O-vacancy defect near the interface between SiO$_{2}$ and Si(111), 1.0 Å into the amorphous SiO2 from interface 2, at a site bonded to 2 Si / HISS (remark: one site in one model; a metastable level in HSE06; not converged with the cell's size; the same calculation in HSE06 missed its lab check) / transition level above valence band of Si (+2/+1): 0.00 eV
regular Si-Si bond with added 2 H near the interface of Si4O5N2 on Si(001), 1.0 Å into the Si from interface 1 / HSE06 (remark: one site in one model; this method missed its lab check) / transition level above valence band of Si (+2/0): 0.01 eV
an O vacancy near the interface of HfO2/SiO2 on Si(110), 2.5 Å into the amorphous SiO2 from interface 1, the upper (110) face of Si against SiO2, at a site bonded to 2 Si / r²SCAN (remark: one site in one model; one charge is only metastable; not converged with the cell's size; the same calculation in HSE06 missed its lab check) / transition level above valence band of Si (+2/+1): 1.00 eV / transition level above valence band of Si (+2/0): -0.59 eV / transition level above valence band of Si (+1/0): -2.19 eV
near-interfacial V_O (H added) in HfO$_{2}$/Si(001), 0.3 Å into the amorphous HfO2 from interface 1, the upper (001) face of Si against HfO2 / HISS (remark: one site in one model; one charge is only metastable; the passivant doesn't stay bonded at the defect; its depth differs with its charge; the same calculation in HSE06 missed its lab check) / transition level above valence band of Si (+1/0): 1.91 eV
silicon monovacancy near the interface of Si$_{3}$N$_{4}$ with the (001) face of silicon, 9.3 Å into the Si from interface 2, at a site bonded to 4 Si / HSE06 (remark: one site in one model; a nearby site is lower; a lower state of another sort isn't counted; the defect moves or rebonds away from this site; this method missed its lab check) / transition level above valence band of Si (0/-1): 0.70 eV / transition level below conduction band of Si (0/-1): 0.43 eV / transition level above valence band of amorphous Si3N4 (0/-1): 2.06 eV / transition level below conduction band of amorphous Si3N4 (0/-1): 2.38 eV / transition level above valence band of Si (-1/-2): 0.92 eV / transition level below conduction band of Si (-1/-2): 0.20 eV
near-interface V_O in a Hf$_{0.5}$Zr$_{0.5}$O$_{2}$/SiO$_{2}$/Si(001) heterostructure, 1.7 Å into the amorphous SiO2 from interface 3, the second interface of SiO2 with Hf0.5Zr0.5O2, at a site bonded to 2 Si / r²SCAN (remark: one site in one model; one charge is only metastable; the same calculation in HSE06 missed its lab check) / transition level above valence band of Si (+1/0): -1.21 eV